Simulation summary

- SiO2 on Si(001) under 1.5% biaxial compression, Si dangling bond (backed by three Si, a model of the Pb1 centre) near the interface, 1.0 Å into the Si from interface 1: r²SCAN (remark: one site in one model; shallow levels aren't counted) equilibrium charge state for any Fermi level position in the Si gap 0.00 e